First-principles data

orthorhombic MnWP [Pnma, orthorhombic]
functional: DFT-r2SCAN
net spin moment: 0.0 μB/atom

trigonal V2SnTl3F9 [P-3m1, trigonal]
functional: r²SCAN+U
electron occupation of the 5p subshell per tin atom: 0.7
VBM-referenced center of mass of the occupied Sn 5p partial DOS: -7.14 eV
electron occupation of the 3d subshell per vanadium atom: 3.4
VBM-referenced center of mass of the occupied V 3d partial DOS: -0.72 eV
electron occupation of the 2p subshell per fluorine atom: 5.6
VBM-referenced center of mass of the occupied F 2p partial DOS: -6.05 eV

cubic NiCoTiGe [F-43m, cubic]
functional: DFT-r2SCAN
remark: With all its spins parallel, the crystal lies 49 meV per spin above this order in r2SCAN, which is far more than in the model. So its spins don't follow the model, and none of these values can be relied on
average spin moment per Co atom including induced moments: 1.52 μ_B

monoclinic WCuCa2O6 [P2_1/c, monoclinic]
functional: DFT-r2SCAN
remark: elastically unstable
elastic stiffness constant C11: 218 GPa
elastic stiffness constant C12: 100 GPa
elastic stiffness constant C13: 96.7 GPa
elastic stiffness constant C22: 213 GPa
elastic stiffness constant C23: 109 GPa
elastic stiffness constant C33: 317 GPa

tetragonal MnMgSc2 [P4/mmm, tetragonal]
functional: DFT-r2SCAN
L* value: 74
CIELAB red-green coordinate a*: 3
b*: 2
CIE 1976 a,b chroma: 4

trigonal RhBiSrO6 [P-31c, trigonal]
functional: DFT-r2SCAN
density of states at the Fermi energy: 0.28 per eV per atom

monoclinic RuPd2F8 [C2/m, monoclinic]
functional: DFT-r2SCAN
band gap pressure coefficient: 14.1 meV/GPa
theoretical hydrostatic deformation potential of the gap (dE_g/dlnV): -0.54 eV
theoretical V(∂Eg^dir/∂V): -0.62 eV
logarithmic derivative of the magnetic moment with respect to volume: 0.09
B: 38.4 GPa

monoclinic Pt4Pd3Mo2 [C2/m, monoclinic]
functional: DFT-r2SCAN
imaginary part of the interband dielectric function at 3 eV: 25
imaginary part of the interband dielectric function at 5 eV: 6.3